[PBEsol+D3(BJ)] Sn₃S₄Se₂, As on the Se site (As_{Se}) in a sheet, 25% As doping (remark: doubtful): calculated maximum gap around the Fermi energy = 0.507 eV
[revPBE0] Cs2ScTlI6 in R-3, Se substituting for I, 1 in 18 (remark: doubtful): calculated maximum gap around the Fermi energy = 1.975 eV
[DFT (PBEsol)] Ba3As2O8 in R-3m, P substituting for O (2-fold site), 1 in 16 (remark: doubtful: differences from other cells or methods may come from unequal k-meshes, smearings or other settings): largest atomic spin magnetic moment = 0.334 Bohr magnetons
[DFT-LDA] Heusler TiCu₂Al: electronic density of states near the Fermi level (within about 0.4 eV) = 0.456 states/eV per atom